Compound & Symmetry & System & Theory & Remark & Result \\
\hline
beta-tridymite silicon dioxide & P6$_{3}$/mmc, hexagonal & shear strain of +3.6% between the [1$\bar{1}$00] and [0001] directions & PBEsol & - & elastic strain energy 3.093 meV/atom; stress in shear 1.581 GPa \\
orthorhombic SiSSe & P222$_{1}$, orthorhombic & - & LDA & - & average volume per atom 21.7 Å3/atom \\
hexagonal In$_{3}$Co$_{2}$Y$_{3}$ & P$\bar{6}$2m, hexagonal & - & HISS & - & average volume per atom 21.7 Å3/atom \\
V6MnCo & Cmmm & at 7.5 GPa & HSE06 & - & theoretical band gap 0.00 eV \\
DyCu2Si2 & I4/mmm & +1% uniaxial strain along [001] & PBEsol+SOC & doubtful: the cells may be in different spin or electronic states, so their differences needn't come from the stated change & electronic DOS in a window of about ±0.2 eV centered on the Fermi energy 1.575 states/eV per atom; largest magnitude of the atomic orbital moment μ$_{L}$ 2.758 μ_B \\
monoclinic CoFe$_{2}$Mn$_{3}$ & Cm, monoclinic & - & MACE-MPA-0 (machine-learned potential) & - & bulk modulus B$_{0}$ 81 GPa \\
tetragonal ZnPbS$_{2}$ & I$\bar{4}$2d, tetragonal & - & HSE06 & - & theoretical lowest direct band-gap energy E$_{dir}$ 2.298 eV; direction-averaged hole mass m$_{h}$ (harmonic mean) 0.753 m_0 \\
rhombohedral ordered Hg$_{0.5}$Cd$_{0.5}$S$_{0.5}$Te$_{0.5}$ & R3m, rhombohedral & - & optB88-vdW & - & average volume per atom 31.8 Å3/atom \\
orthorhombic CoV$_{11}$ & Immm, orthorhombic & under uniaxial strain of +1.2% in the [001] direction & PBEsol+DMFT & - & theoretical band gap 0.00 eV \\
orthorhombic MnHf$_{4}$ & Ibam, orthorhombic & (001)-plane biaxial strain: +1%, cell clamped out of plane & PBEsol & doubtful & electronic DOS in a window of about ±0.2 eV centered on the Fermi energy 1.190 states/eV per atom; largest atomic spin magnetic moment 0.769 μ_B \\
Cu3CS4 & I-42m & +1% uniaxial strain along [001] & HISS & doubtful: the average over energy may be far from the value at the Fermi level itself, and can even change the other way & electronic DOS in a window of about ±0.2 eV centered on the Fermi energy 0.548 states/eV per atom \\
TiNi5 & Cmmm & - & LDA & doubtful: it includes the strain energy of another functional's geometry & formation enthalpy -0.32 eV per atom \\